compound & case & theory & remark & log10(net TOF / s⁻¹) at 150 °C, without competing reactions & log10(net TOF / s⁻¹) at 250 °C, without competing reactions & log10(net TOF / s⁻¹) at 350 °C, without competing reactions \\
\hline
methylated amorphous SiO2 (a model of SiOCH), with 2.8 Si-CH3 and 1.4 OH per nm² & reaction O-H* + Ru(dmpd)2 → O-Ru(dmpd)* + Hdmpd (Ru(dmpd)2 = bis(2,4-dimethylpentadienyl)ruthenium) at a full inhibitor layer of acetic acid (bound by AcOH + OH* → C2H3O2* + H2O; 0.7 per nm²), 1.45 nm² cell, gas at 10 Pa & transition-state theory on HSE06-D3(BJ)//r²SCAN+rVV10 & not checked against measurements; a higher saddle may lie on the way; from a constrained structure, not a true saddle; one patch of a glass that a learned potential made; the slab may have a lower form; the true top may be higher; with estimated vibrations & -25.1 & -20.5 & -17.3 \\